First-principles data

monoclinic CaLiNaI4 in P2/m by DFT-PBE → formation energy -1.41 eV per atom
hexagonal Sn2Cu4ZrTh in P-6m2 by DFT-PBE → formation energy -0.33 eV per atom
trigonal ordered PbI1.5Br0.5 in P3m1 by r2SCAN+rVV10 → formation energy -0.80 eV per atom
orthorhombic AlCu3 in Pmmn by DFT-r2SCAN → formation energy -0.20 eV per atom; vs experiment: AlCu3 (phase not stated): formation enthalpy -16.8 kcal/mol (298 K)
BaIn2O4 in P21/m by DFT-r2SCAN → formation energy -2.17 eV per atom
monoclinic AlIr2Sc2 in C2/c by DFT-r2SCAN → formation energy -0.98 eV per atom
hexagonal BeSrSi2N4 in P-62c by DFT-r2SCAN → formation energy -1.44 eV per atom
monoclinic molybdenum dibromide dioxide in Cc by r2SCAN+D4 → formation energy -1.43 eV per atom; vs experiment: MoO2Br2 (phase not stated): formation enthalpy -1.304 eV/atom (298 K)
K2CuTeCl2 in P4/nmm by rev-vdW-DF2 → formation energy -1.34 eV per atom
NiAs-type nickel bismuthide by DFT-r2SCAN → formation energy 0.02 eV per atom; vs experiment: formation enthalpy -1.85 kcal/mol (298 K)
hexagonal Ru6CaSiP3 in P-6m2 by DFT-r2SCAN → formation energy -0.69 eV per atom
tetragonal Ru2LaGe2 in I4/mmm by DFT-r2SCAN → formation energy -0.74 eV per atom
BaYS2 in Fd-3m by DFT-r2SCAN → formation energy -2.32 eV per atom
tetragonal Pd2RbS2 in I4/mmm by DFT-r2SCAN → formation energy -0.53 eV per atom
orthorhombic Cu9K2S6 in Amm2 by DFT-r2SCAN → formation energy -0.46 eV per atom
triclinic TaNa3Br2F6 in P-1 by r2SCAN+rVV10 → formation energy -2.88 eV per atom